DFT results

Formula & Space group & Case & Functional & Remark & Result \\
\hline
CaRuO4 & I41/a & - & MACE-MPA-0 (machine-learned potential) & - & cell volume per atom 14 Å³ per atom \\
Pt2Al & Fm-3m & on the lattice of Au2Al & BLYP & - & DOS within ~0.2 eV of E$_F$ 0.270 states/eV per atom; mean Fermi speed 10.71 10⁵ m/s \\
Ni$_4$Ti$_2$ZrHfGe$_4$ & Pm, #6 & - & DFT-HSE06 & - & enthalpy of formation -0.8 eV atom⁻¹ \\
Mo$_3$Co & Immm, #71 & +1% uniaxial strain along [001], other dimensions held & PBEsol+DMFT & - & highest long-lived on-site d-electron moment in the paramagnetic (PM) phase 0.901 μ_B; largest instantaneous d-electron local moment 1.764 μ_B; m*/m$_{band}$ 2.022 \\
Au$_2$Cs$_3$I & Immm, #71 & - & DD-r2SCANH & - & calculated electronic band gap 4.4 eV \\
SnMgO$_3$ & P2$_1$/m, #11 & -1.5% biaxial strain in the (001) plane & HSE06+D3(BJ) & without LO-TO splitting & highest-frequency Γ mode without LO–TO splitting 806 cm⁻¹ \\
K$_2$RbSc$_3$S$_6$ & Cm & - & DFT-r2SCAN & - & calculated density 2.878 g cm⁻³; avg. NN distance r$_{NN}$ 2.745 Å; lattice constant a 6.618 Å; b-axis lattice constant 11.46 Å; c-axis length 7.787 Å; conventional unit cell angle β 106.5 degrees \\
TlMgRbF$_4$ & I4mm, #107 & on the lattice of KMgTlF4 & DFT-r2SCAN & - & avg. NN distance r$_{NN}$ 2.208 Å; average distance from the Rb site to its 9 nearest neighbors 2.851 Å \\